First-principles data

VASP (PBE, one k-point) run on 3 µm silicon layer with tellurium impurities and a doping concentration of 1.5×10^15 cm^-3 finished: depth of the last level below the conduction band edge = 0.382 eV, log₁₀ of the current density under dark conditions = -16.7 A/cm²
DFT-r2SCAN run on Ni3RhSb8 (110) in P2/m, no. 10 finished: r2SCAN E_ad(CH3) = 0.53 eV
DFT-HSE06 run on CuScSe2 in P3m1 finished: calculated min. direct gap = 2.26 eV
RPBE harmonic vibrations run on Au3Ni/Re/Os(0001) at −2% strain, 190 °C finished: metal–adsorbate stretching frequency of CO adsorbed atop = 445 cm^-1, stretching frequency ν(C–O) for top-site CO = 2032 cm^-1
Our DFT code (r²SCAN) run on WS2 with 10^20.7 niobium dopant atoms per cubic centimetre, synthesized at 800 °C with the anion share set to 0.7 finished: log10 of the free hole concentration p in cm⁻³ = 20.70, supersaturation of the dopant = 0.0628 eV
DFT-PBE run on LaY (001) in P4/nmm, no. 129 finished: surface energy = 0.75 J/m^2
r²SCAN+rVV10 run on Ba3AsO in Cmcm, no. 63 finished: formation energy = -1.74 eV per atom
DFT-HSE06 run on TiGeO3 in R-3, no. 148 finished: calculated min. direct gap = 2.61 eV
DFT-r2SCAN run on Dy6Cu16Al7 in Fm-3m, no. 225, point defect H_i (remark: 4f moments left out) finished: binding energy E_b of one inserted H atom = 1.26 eV, effective volume of one added hydrogen atom = -2.6 Å³, change in the cell's net magnetic moment due to a single hydrogen interstitial = 0.00 μ_B
r²SCAN+rVV10, against HSE06's band edges run on TlSbO3 in P-31c, no. 163, point defect Ge_Sb finished: E_C − E_D = 3.24 eV
Our DFT code (PBEsol) run on SiC: 4H-SiC with 3 O added and 1 C removed, in charge state +2, structure 026ef9 finished: energy change from the start = -2.40 eV
PET-MAD, by classical dynamics run on TlCu3Se2 in C2/m, no. 12, element: Cu, temperature: 600, vacancies: 0 (remark: the mean slope of a curved Arrhenius plot) finished: activation energy of copper self-diffusion in the pristine crystal from universal-potential molecular dynamics = 0.50 eV
DFT-r2SCAN run on NaTaN2 in R-3m, no. 166 finished: density = 8.10 g/cc, energy relative to competing phases = -166 meV/atom, energy of cohesion = 5.77 eV per atom
DFT-r2SCAN run on Ta5Ni6Sn6 in Cm, no. 8 finished: magnetization M = 0.00 μB/atom
DFT-PBEsol run on ⅔ NC + ⅓ As on the C face of 3C-SiC(111) at −3% strain finished: E_grafting = 0.816 eV per site
Our DFT code (PBEsol with a tuned U) run on single hole in the zircon polymorph of HfSiO4 subjected to −1% and +1% strains finished: polaron stabilization energy = 0.341 eV, E_a (hopping) = 0.403 eV
r²SCAN+rVV10 run on Li8HgCd3Cl16 in Pm finished: calculated band gap = 2.44 eV
DFT-r2SCAN run on protoenstatite (MgSiO3) finished: formation energy = -3.06 eV per atom [experiment: formation enthalpy = -3087.9 kJ/mol for Mg2Si2O6, or -3.2004 eV/atom (protoenstatite, 298 K)]
DFT-r2SCAN run on CaAlSi (10-13) in P6_3/mmc, no. 194 finished: surface energy = 0.96 J/m^2
VASP (PBEsol with hybrid band edges) run on MoSe2 with 10^20.67 niobium dopant atoms per cubic centimetre, synthesized at 1100 °C with the anion share set to 0.7 (remark: an upper limit) finished: log₁₀(compensating charge density/cm⁻³) = 12
Our DFT code (PBE) run on Hf on nitride planes Al·Al·Al·Al·Al·Al·Al on GaN at −1% strain, In in channel plane 3 (remark: planes in order from the GaN) finished: sheet carrier density = 23.4 10¹²/cm², mean energy barrier height = 1.60 eV, smallest buckling of any nitride plane = 0.59 Å, depth of the electron gas = 5.87 Å, sub-band separation = 1.05 eV
DFT-r2SCAN run on Rh3Ge7 in Im-3m, no. 229, point defect H_i finished: binding energy E_b of one inserted H atom = -0.99 eV, effective volume of one added hydrogen atom = 6.4 Å³, change in the cell's net magnetic moment due to a single hydrogen interstitial = 0.00 μ_B
r²SCAN+rVV10 run on K3AsSe3 in P2_13, no. 198 finished: formation energy = -1.07 eV per atom
the learned potential PET-OMat (on structures that it relaxed and DFT didn't) run on SmMgAu2 in Fm-3m, no. 225, ion: H, by: interstitial finished: migration energy of interstitial hydrogen from a machine-learned potential = 0.09 eV, energy barrier for interstitial hydrogen migration in three dimensions from a machine-learned interatomic potential = 0.09 eV